At the DFT-r2SCAN level, cubic CdTe (space group F-43m) (under (110)[1-10] shear, all other stress components relaxed) (remark: on a k-mesh that may miss the band edges) shows a calculated energy gap E_g at a shearing strain of 38.5% of 0.49 eV, a calculated energy gap E_g at a shearing strain of 42% of 0.37 eV and a calculated energy gap E_g at a shearing strain of 45.5% of 0.13 eV. At the ωB97M-V//r2SCAN+rVV10 level, the reaction Hf* + 4 F* + 3 Si(CH3)3(OCH3)(g) → Hf vacancy + HfF(OCH3)3(g) + 3 SiF(CH3)3(g) at a top Hf atom (originally bonded to 6 F) on amorphous HfF4 (1.39 nm² cell) (remark: r2SCAN+rVV10 missed its lab check on which materials etch; one site of one small amorphous model) shows an overall reaction energy per atom removed of 2.74 eV. At the DFT-PBEsol level, orthorhombic HfO2 (space group Pca21) (polar orthorhombic cell, lattice parameters b < c < a, shear along [100] on (001), other stresses fully relaxed) (remark: not checked against measurements; the functionals may not fail in the same way) shows a γ_eng at τ_peak of 7.9 %. According to DFT-r2SCAN, anatase TiO2 (I41/amd) with Ge on 1.56% of the Ti sites (4.6×10²⁰ cm⁻³) (periodic array of neutral dopants, at the undoped r2SCAN lattice, no spin-orbit coupling) (remark: the same calculation in HSE06 missed its lab check) has a calculated doped-minus-undoped band gap difference using the host-like band edges of 0.020 eV. At the r2SCAN+rVV10 on rev-vdW-DF2 geometries level, an ordered monolayer of the thiol C11H24OS (R-SH → RS* + ½ H2, R = 11-hydroxyundecyl) on pristine Al(111) (surface density 3.63 molecules per nm², 1 in each cell) (remark: not checked against measurements) shows a φ (uncoated substrate) of 4.17 eV. According to HSE06 on r2SCAN geometries, an In atom (bonded to 6 O; 3.89 Å from the defect) at an O vacancy (charge 0; the missing O was bonded to 2 In and 2 Zn; nearest metals In at 1.7 Å, Zn at 2.1 Å, Zn at 2.4 Å, In at 2.6 Å and Zn at 3.2 Å) in amorphous In-Zn mixed oxide with a molar In-to-Zn ratio of 1:2 (remark: such values missed their lab check, which had only other elements; a learned potential made the glass; it may ionize in a larger cell) has a ¹¹⁵In quadrupolar coupling constant C_Q of 155 MHz. At the level of a mean-field microkinetic model on r2SCAN+rVV10//rev-vdW-DF2 (worse than guessing on published processes), thermal ALD of ZrAl3 on Al-terminated D023-ZrAl3(110) from Zr(N(CH3)2)3Cp, then AlI3, then H2 (doses: 10 Pa for 2 s then 100 Pa for 10 s then 100 Pa for 10 s, with 5 s purges) (remark: this model missed its lab check; the model has no sink for the precursor's carbon, so any that stays limits growth; saturation is unsure, as dense layers rebuild the surface; etching, with solid AlN favoured; that may be false, as this functional puts deposition too far uphill) shows a net per-cycle Al growth at 400 °C of -0.57 atoms/nm² and a net per-cycle Zr growth at 400 °C of -0.19 atoms/nm². According to DFT-HSE06, extra H atom at an interstitial site near the amorphous La2O3/amorphous HfO2 interface (d = 1.2 Å from interface 1 into a-La2O3, bonding: 1 O (q = +1), 3 La (q = -1)) (remark: one site in one model) has a spin-only total magnetic moment of the supercell, charge state +1 of 0.00 Bohr magnetons, a nearest-neighbor distance of the H atom, to O, charge state +1 of 0.966 angstrom and an atomic charge of H in the intrinsic atomic orbital basis, charge state +1 of 0.36 e. According to PBE0-D3(BJ)//ωB97X-D3(BJ), the addition reaction MoOCl3 + BCl3 → Mo(BCl2O)Cl4 in the gas phase (remark: not checked against measurements) has an enthalpy change of the reaction at 298 K of -36.5 kJ mol⁻¹. According to LAK on r2SCAN geometries, an In atom (bonded to 5 O at 2.09 to 2.21 Å) in amorphous In2O3 (defect-free, quenched sample 6) (remark: such values missed their lab check, which had only other elements; a learned potential made the glass) has a ¹¹⁵In quadrupolar coupling constant C_Q of 316 MHz. According to DFT-r2SCAN, the Hf_La–Hf_La pair in hexagonal La2O3 (defect charge 0, O site with CN = 4, host d(O–La) = 2.37–2.45 Å) (remark: such values missed their lab check) has an initial-state shift in O 1s core-electron binding energy (ΔCEBE) from its perfect-crystal value, for a single atom 4.0 Å from the defect center of 0.37 eV and an initial-state shift in O 1s core-electron binding energy (ΔCEBE) from its perfect-crystal value, for a single atom 4.3 Å from the defect center of 0.37 eV. According to LAK on r2SCAN geometries, a Ga atom (bonded to 4 O; 3.73 Å from the defect) at an O vacancy (charge +2; the missing O was bonded to 1 In, 2 Ga and 1 Zn; nearest metals Ga at 1.9 Å, Zn at 2.2 Å, In at 2.3 Å, Ga at 2.4 Å and Ga at 3.5 Å) in amorphous In-Ga-Zn oxide (In:Ga:Zn = 1:4:1) (remark: such values missed their lab check; a learned potential made the glass; includes a lasting rearrangement of the glass) has a C_Q (e²qQ/h) of ⁷¹Ga of -19.1 MHz.